DFT results

Q: What does DFT-r2SCAN give for a (100)-oriented Pd5B2 surface (C2/c)?
A: The WF is 4.5 eV.

Task: estimate the DFT-r2SCAN result for a (10-11)-oriented ThRu3B2 surface (P6/mmm).
Answer: WF 3.8 eV

Task: estimate the DFT-r2SCAN result for a (211)-oriented ZrNbTc2 surface (Fm-3m).
Answer: WF 3.8 eV

Task: estimate the DFT-r2SCAN result for a (131)-oriented Nb3Be3Ga2 surface (Cmcm).
Answer: WF 4.5 eV

Task: estimate the DFT-r2SCAN result for a (11-21)-oriented PrPt3Cu2 surface (P6/mmm).
Answer: WF 4.4 eV

Task: estimate the r2SCAN+rVV10 result for a (310)-oriented La3PtI3 surface (I4132).
Answer: WF 2.9 eV

Task: estimate the DFT-PBEsol result for a (001)-oriented HfPtZn surface (Cmcm).
Answer: WF 4.3 eV

Q: What does DFT-r2SCAN give for a (110)-oriented MnFe8 surface (I4/mmm)?
A: The WF is 4.6 eV.

Task: estimate the optB86b-vdW result for a (041)-oriented TiTe5 surface (Cmcm).
Answer: WF 4.7 eV

Q: What does DFT-r2SCAN give for a (44-1)-oriented CaAu6 surface (C2/c)?
A: The WF is 4.3 eV.

Q: What does DFT-r2SCAN give for a (101)-oriented CaMg3Cu surface (Pnma)?
A: The WF is 3.0 eV.

Task: estimate the DFT-r2SCAN result for the (011) surface of ZrAsSe (Immm).
Answer: WF 5.1 eV

Q: What does r2SCAN+rVV10 give for a (01-12)-oriented Ca2Pd3Ge surface (R-3m)?
A: The WF is 3.5 eV.

Task: estimate the DFT-r2SCAN result for a (312)-oriented Nd5Ir2 surface (C2/c).
Answer: WF 2.9 eV

Q: What does r2SCAN+rVV10 give for a (01-15)-oriented Tb3Se2 surface (R-3m)?
A: The WF is 3.1 eV.

Q: What does r2SCAN+rVV10 give for a (001)-oriented Nb3Mo7 surface (C2/m)?
A: The WF is 4.0 eV.

Task: estimate the r2SCAN+rVV10 result for a (105)-oriented La5As4Se surface (Immm).
Answer: WF 3.1 eV

Q: What does DFT-r2SCAN give for a (10-11)-oriented Hf2SiC surface (P63/mmc)?
A: The WF is 3.9 eV.

Q: What does DFT-r2SCAN give for the (131) surface of Sc2WC2 (C2/c)?
A: The WF is 3.5 eV.

Q: What does DFT-r2SCAN give for a (311)-oriented RuGa2 surface (Fddd)?
A: The WF is 4.6 eV.

Task: estimate the DFT-r2SCAN result for the (101) surface of ScMoSi (Pnma).
Answer: WF 3.6 eV

Q: What does DFT (LDA) give for a (111)-oriented NdPt3 surface (Pm-3m)?
A: The WF is 4.4 eV.

Q: What does r2SCAN+rVV10 give for a (100)-oriented Ti6Ni7Ga16 surface (Fm-3m) (no spin)?
A: The WF is 4.5 eV.

Task: estimate the DFT-r2SCAN result for a (130)-oriented Cu5As2 surface (Ibam).
Answer: WF 4.9 eV

Task: estimate the r2SCAN+rVV10 result for a (100)-oriented MgNi2 surface (Fd-3m).
Answer: WF 4.1 eV

Task: estimate the DFT-r2SCAN result for the (10-11) surface of LiNi6Ga6 (P6/mmm) (no spin).
Answer: WF 4.1 eV

Task: estimate the DFT-r2SCAN result for the (023) surface of Hf3IrN (Cmcm).
Answer: WF 4.0 eV

Task: estimate the r2SCAN+rVV10 result for the (10-10) surface of Sc4GeN3 (P63/mmc).
Answer: WF 2.9 eV

Q: What does DFT-r2SCAN give for a (10-10)-oriented AlIr2O6 surface (P321)?
A: The WF is 6.2 eV.

Task: estimate the r2SCAN+rVV10 result for the (510) surface of Zr3Ge (P42/n).
Answer: WF 3.6 eV

Task: estimate the DFT-r2SCAN result for a (121)-oriented Hf3Cu4Ga4 surface (Immm).
Answer: WF 4.5 eV

Q: What does DFT-PBEsol give for the (100) surface of ScHf4TaGe4 (P4/m)?
A: The WF is 3.5 eV.